formula; case; functional; remark; result
F/Si(111) with one F atop every surface Si atom; recoil ejection of SiF from the surface, recoil: 7.628 eV to whole SiF, direction: outward normal, Si-Si bonds to surface: 3, depth of group's Si below highest atom: 1.61 Å, cell: 1.15 nm², temperature: 0 K, one trajectory; r²SCAN molecular dynamics; -; maximum displacement magnitude among slab atoms when the SiF has just cleared the surface 0.46 Å
wurtzite zinc oxide; P_{O}, electrically neutral, paramagnetic with 1 unpaired e⁻; DFT (PBEsol); sensitive to a small gap between the defect's levels; "on-site force constant of P along the softest direction 11.0 eV/Å²; on-site force constant of P along the intermediate principal axis 12.6 eV/Å²; maximum principal value of the onsite force-constant tensor Φii of the phosphorus atom 12.9 eV/Å²"